DFT results

Task: estimate the PET-MAD-S 1.6+D3(BJ) (machine-learned potential) result for In2Ga3AlAs5P (space group P1).
Answer: K_0 65 GPa

Task: estimate the DFT-LDA result for TiNbC2(11-20) surface (space group R-3m, No. 166) (7.7 Å thin film).
Answer: near-Fermi-level density of states (DOS, window half-width ≈ 0.2 eV) 0.349 states/eV per atom

Task: estimate the HSE06@PBE result for the (110) surface of ZnTe (space group F-43m) (10.9 Å film).
Answer: calculated E_g^dir 2.394 eV
Experiment gives bulk ZnTe (F-43m) a band gap of 2.26 eV (bulk).

Q: What does PET-MAD-S 1.6 (machine-learned potential) give for Ga5P2As2Sb (space group Cm, No. 8)?
A: The lowest optical phonon frequency at Γ (imaginary shown as negative) is 63.75 1/cm.

Q: What does DFT-LDA give for YSc2AlN4 (space group Pmmm, No. 47)?
A: The Debye temperature from elastic constants is 808.2 K.

Task: estimate the DFT (PBEsol) result for Cd2NF (space group R-3m, No. 166).
Answer: lattice parameter a 3.459 Å, lattice parameter c 16.63 Å, crystal density 7.453 g/cm3, avg. NN distance r_NN 2.377 Å and smallest interatomic separation 2.316 Å

Task: estimate the SCAN result for a 2D sheet of InGaSe2 (space group R3m, No. 160) (4L).
Answer: calculated E_g^dir 0.787 eV

Task: estimate the DFT (PBEsol) result for MgZn2Cd2O5 (space group Cm, No. 8).
Answer: formation energy per atom -1.53 eV/atom